First-principles data

[r2SCAN+rVV10 with HSE06 band edges] delta-germanium disulfide, substitutional Cl on the S site, 16d site (0, 0.25, 0.01): (+1/0) donor level above the valence band = 1.94 eV, (+1/0) donor level below the conduction band = 1.41 eV, (0/−1) acceptor level above the valence band = 2.21 eV, (0/−1) acceptor level below the conduction band = 1.15 eV
[r2SCAN with HSE06 band edges] K2NiF4-type dicalcium silicate, O-site vacancy, Wyckoff site 4c, atomic coordinates 0, 0.5, 0 (remark: further charges may be stable): (+2/+1) double donor level above the valence band = 3.30 eV, (+2/+1) double donor level below the conduction band = 2.83 eV, (+1/0) donor level above the valence band = 3.69 eV, (+1/0) donor level below the conduction band = 2.43 eV
[DFT-HSE06] Lu2Ge2O7 (P-1), interstitial H: (+1/−1) transition level above the valence band = 3.81 eV, (+1/−1) transition level below the conduction band = 1.49 eV
[r2SCAN with HSE06 band edges] NaO12P3Sn2 (R-3c, #167), Na-site vacancy: (0/−1) acceptor level above the valence band = 0.20 eV, (0/−1) acceptor level below the conduction band = 5.16 eV
[DFT-HSE06] CoBO3 (R-3c), Be on B's site: (+1/0) donor level above the valence band = 0.28 eV, (+1/0) donor level below the conduction band = 2.99 eV, (0/−1) acceptor level above the valence band = 0.97 eV, (0/−1) acceptor level below the conduction band = 2.30 eV
[r2SCAN with HSE06 band edges] CdF6Sn (R-3, #148), substitutional Li on the Cd site (remark: further charges may be stable): (0/−1) acceptor level above the valence band = 2.54 eV, (0/−1) acceptor level below the conduction band = 3.71 eV
[DFT-HSE06] Al6Ge5 (R-3c, #167), substitutional Ga on the Ge site, reduced coordinates (0.35, 0, 0.25), position 18e: (0/−1) acceptor level above the valence band = 0.00 eV, (0/−1) acceptor level below the conduction band = 0.83 eV
[DD-RSH-CAM] ordered CdTe0.75Se0.25 (P-43m, #215), substitutional F on the Se site: (+1/−1) transition level above the valence band = 1.62 eV, (+1/−1) transition level below the conduction band = 0.22 eV
[r2SCAN with HSE06 band edges] ordered ZnTe0.125Se0.875 (F-43m, #216), Se on the Zn site, reduced coordinates (0.13, 0.13, 0.13), position 16e: (−1/−2) double acceptor level above the valence band = 1.73 eV, (−1/−2) double acceptor level below the conduction band = 0.39 eV
[r2SCAN+rVV10 with HSE06 band edges] AgGaMgSe3 (Cm, #8), Mg-site vacancy (remark: further charges may be stable): (−1/−2) double acceptor level above the valence band = 0.63 eV, (−1/−2) double acceptor level below the conduction band = 0.66 eV
[DFT-HSE06] monoclinic hafnium oxide (P21/c, #14), substitutional Ta on the Hf site: (+1/0) donor level above the valence band = 4.46 eV, (+1/0) donor level below the conduction band = 1.26 eV, (0/−1) acceptor level above the valence band = 5.07 eV, (0/−1) acceptor level below the conduction band = 0.65 eV
[DFT-HSE06] SeTe2Zn3 (Cc, #9), substitutional N on the Se site: (0/−1) acceptor level above the valence band = 0.06 eV, (0/−1) acceptor level below the conduction band = 2.17 eV
[DFT-HSE06] vanadium pentoxide (Pnma, #62), substitutional Cr on the vanadium site, Wyckoff site 4c, atomic coordinates 0.37, 0.25, 0.02 (remark: further charges may be stable): (+1/0) donor level above the valence band = 1.17 eV, (+1/0) donor level below the conduction band = 2.39 eV
[DFT-HSE06] GaAl2Sb3 (Cc), Mg on Al's site, site 4a at 0.0 0.42 1.0: (0/−1) acceptor level above the valence band = 0.03 eV, (0/−1) acceptor level below the conduction band = 1.56 eV
[DD-RSH-CAM] Be2C (Fm-3m), Li on Be's site: (0/−1) acceptor level above the valence band = 0.05 eV, (0/−1) acceptor level below the conduction band = 2.02 eV
[r2SCAN+rVV10 with HSE06 band edges] ordered ZnTe0.5Se0.5 (P-4m2, #115), Te-site vacancy: (+2/0) transition level above the valence band = 0.79 eV, (+2/0) transition level below the conduction band = 1.20 eV, (0/−2) transition level above the valence band = 1.50 eV, (0/−2) transition level below the conduction band = 0.48 eV
[PBE0] hexagonal lanthanum oxide, substitutional Y on the La site neighboring substitutional N on the O site: (0/−1) acceptor level above the valence band = 2.76 eV
[r2SCAN with HSE06 band edges] chalcopyrite silver gallium sulfide, substitutional F on the S site: (+1/−1) transition level above the valence band = 1.72 eV, (+1/−1) transition level below the conduction band = 0.53 eV
[DFT-HSE06] Ca4Al6O13 (I-43m), O vacancy, site 2a at 0 0 0 (remark: further charges may be stable): (+2/+1) double donor level above the valence band = 1.77 eV, (+2/+1) double donor level below the conduction band = 3.79 eV, (+1/0) donor level above the valence band = 3.73 eV, (+1/0) donor level below the conduction band = 1.83 eV
[DFT-HSE06] CaO6Sc2Ti (R3, #146), substitutional Zr on the Sc site, site 3a: 0 0 0.22 (remark: further charges may be stable): (+1/0) donor level above the valence band = 4.18 eV, (+1/0) donor level below the conduction band = 1.03 eV
[DFT-HSE06] La4O8Si (Pnma, #62), substitutional N on the O site, Wyckoff site 4c, atomic coordinates 0.34, 0.25, 0.76: (+1/0) donor level above the valence band = 0.67 eV, (+1/0) donor level below the conduction band = 5.03 eV, (0/−1) acceptor level above the valence band = 1.80 eV, (0/−1) acceptor level below the conduction band = 3.90 eV
[r2SCAN+rVV10 with HSE06 band edges] Mg2Sb2Sr (P-3m1, #164), substitutional Al on the Mg site: (+1/0) donor level above the valence band = 1.48 eV, (+1/0) donor level below the conduction band = 0.02 eV
[DD-RSH-CAM] tin(II) oxysulfate (P-421c, #114), O-site vacancy, reduced coordinates (0.16, 0.72, 0.01), position 8e (remark: further charges may be stable; From another starting structure this defect rearranged the whole cell, so a lower form exists, its energies are upper limits, and its levels may be wrong): (+2/0) transition level above the valence band = 1.39 eV, (+2/0) transition level below the conduction band = 4.43 eV
[DD-RSH-CAM] LaAsO4 (I41/a), O vacancy (remark: further charges may be stable): (+2/0) transition level above the valence band = 3.87 eV, (+2/0) transition level below the conduction band = 4.16 eV
[DFT-r2SCAN] cubic scandium oxide (Ia-3, #206), substitutional N on the O site neighboring substitutional Al on the Sc site (remark: the host may rearrange around Al_Sc–N_O(+3)): (+4/+3) transition level above the valence band = 0.38 eV, (+3/+2) triple donor level above the valence band = 0.72 eV
[r2SCAN with HSE06 band edges] Al17N3O21 (P1, #1), N on the Al site, site 1a: 0.74 0.37 0.51 (remark: further charges may be stable): (+1/0) donor level above the valence band = 1.08 eV, (+1/0) donor level below the conduction band = 4.79 eV, (0/−1) acceptor level above the valence band = 3.24 eV, (0/−1) acceptor level below the conduction band = 2.63 eV, (−1/−2) double acceptor level above the valence band = 3.77 eV, (−1/−2) double acceptor level below the conduction band = 2.10 eV
[PBE0] low quartz (silica), substitutional Zr on the Si site neighboring substitutional S on the O site (remark: the host may rearrange around S_O–Zr_Si(+2)): (+2/+1) double donor level above the valence band = 1.84 eV
[DFT-HSE06] rooseveltite (bismuth arsenate), O-site vacancy, reduced coordinates (0.36, 0.6, 0.03), position 4e: (+2/0) transition level above the valence band = 2.32 eV, (+2/0) transition level below the conduction band = 2.50 eV, (0/−2) transition level above the valence band = 3.44 eV, (0/−2) transition level below the conduction band = 1.38 eV
[DFT-HSE06] BaSi4O9 (P321), O vacancy, site 6g at 0.11 0.79 0.33: (+2/0) transition level above the valence band = 3.58 eV, (+2/0) transition level below the conduction band = 2.88 eV, (0/−1) acceptor level above the valence band = 6.01 eV, (0/−1) acceptor level below the conduction band = 0.45 eV, (−1/−2) double acceptor level above the valence band = 6.22 eV, (−1/−2) double acceptor level below the conduction band = 0.23 eV
[r2SCAN+rVV10 with HSE06 band edges] platinum triiodide (C2/c, #15), substitutional O on the I site, 8f (0.14, 0.1, 0.12): (0/−1) acceptor level above the valence band = 0.67 eV, (0/−1) acceptor level below the conduction band = 0.33 eV
[r2SCAN with HSE06 band edges] La2MgPtO6 (P21/c), Pt on La's site: (+1/0) donor level above the valence band = 1.30 eV, (+1/0) donor level below the conduction band = 2.60 eV, (0/−1) acceptor level above the valence band = 1.45 eV, (0/−1) acceptor level below the conduction band = 2.45 eV, (−1/−2) double acceptor level above the valence band = 2.77 eV, (−1/−2) double acceptor level below the conduction band = 1.13 eV
[r2SCAN with HSE06 band edges] AgAlCd2S4 (I-42m, #121), substitutional Li on the Cd site (remark: further charges may be stable): (0/−1) acceptor level above the valence band = 0.61 eV, (0/−1) acceptor level below the conduction band = 1.86 eV